Simulation summary

1. Be₄La₂YScO₁₀ (space group No. 1): revTPSS (remark: doubtful: it includes the strain energy of another functional's geometry) Be₂LaYO₅–Be₂LaScO₅ mixing energy (Cc endmembers as reference) 7.428 meV atom⁻¹